First-principles data

InGaZnO$_{4}$ quenched into the amorphous state at 3 K ps⁻¹, O atom (bonded to 2 In and 1 Ga; to 2 In, 1 Ga and 1 Zn without the defect; 2.78 Å from the defect) at an O vacancy holding one H (charge -1; as H on metal; the missing O was bonded to 1 In, 1 Ga and 1 Zn; nearest metals In at 1.7 Å, Ga at 1.8 Å, Zn at 2.1 Å, Zn at 2.8 Å and Ga at 3.1 Å)
functional: HSE06 on r2SCAN geometries
remark: such values missed their lab check; a learned potential made the glass; metals trap two of the electrons, and in HSE06 such forms are almost never as stable as charge +1
NQCC C_Q for ¹⁷O: 5.18 MHz

amorphous In-Ga-Zn-O (In:Ga:Zn = 1:4:1), O atom (bonded to 3 Ga; 3.17 Å from the defect) at an O vacancy (charge +2; the missing O was bonded to 1 In and 2 Ga; nearest metals In at 2.2 Å, Ga at 2.7 Å, Ga at 2.8 Å, In at 3.3 Å and Ga at 3.5 Å)
functional: LAK on r2SCAN geometries
remark: such values missed their lab check; a learned potential made the glass
NQCC C_Q for ¹⁷O: 3.95 MHz